Calculated properties

Task: estimate the rev-vdW-DF2 result for substitutional As on the Mo site in freestanding 2H-MoS2 monolayer (remark: a lower bound, as the guest's own compounds aren't counted; not checked against measurements).
Answer: zero-charge defect formation energy, molybdenum-rich growth conditions, solid As as reference phase 5.53 eV and zero-charge defect formation energy, sulfur-rich growth conditions, solid As as reference phase 2.86 eV